DFT results

With GGA-PBEsol, we obtain for a neutral vacancy on the aluminum sublattice (V(Al)) in AlGaIn2Sb4 (Pm, no. 6) (32-atom cell) an average outward breathing displacement of the defect's nearest neighbours of -0.404 Å and a greatest distance moved by any host atom of 0.513 Å.

With r²SCAN, we obtain for silicon-site aluminum (Al(Si)) in Ge3O8Si (C2/m, no. 12) (1 in 4) a substitutional energy of 0.96 eV.

Calculations on S3SeW2 (Cm, no. 8) with HSE yield a calculated direct band gap of 2.122 eV.

With HSE06@PBE, we obtain for BaCdFSb (P4/nmm, no. 129) a calculated direct band gap of 0.839 eV.

Calculations on 4H-silver(0001) (P6_3/mmc, no. 194) (12.1 Å film) with GGA-PBE yield a density of states within about 0.2 eV of the Fermi energy of 0.290 states/eV per atom.

With rev-vdW-DF2, we obtain for AlAsTe2Zr2 (P-4m2, no. 115) an enthalpy of formation of -0.92 eV atom⁻¹.

Calculations on BrCl3Na4 (Pm-3m, no. 221) with PET-OMAD-S (machine-learned potential) yield a V/N of 23.1 Å3/atom.

With DFT-LDA, we obtain for a 2D form of MoSeTe (P6_3mc, no. 186) (2 layers) (remark: doubtful) an ionization potential (IP) of 5.75 eV.